a MgCuAs(112̄0) slab (P3m1, no. 156) (d_slab = 6.2 Å) was studied in r2SCAN, where its valence band maximum below the vacuum level equals 4.5 eV.
Ba2AgO2F (R-3m) was studied in HSE06, where its a equals 4.155 Å, its unit cell dimension c equals 27.50 Å, its calculated density equals 5.252 g/cm³, its mean NN distance equals 2.354 Å and its mean interatomic distance between silver and its 2 nearest neighbouring atoms equals 2.033 Å.
Within HSE06, the neutral gallium self-interstitial in Ba₂Pd₄Zn₃Ga (P4̄m2, no. 115) (30-atom supercell) is found to have a N(E) within ~0.4 eV of E_F of 0.374 states/eV per atom.
A sheet of MnGeCl₄ (C2/m, no. 12) (1 ML) was studied in rVV10, where its calculated E_g equals 2.0 eV.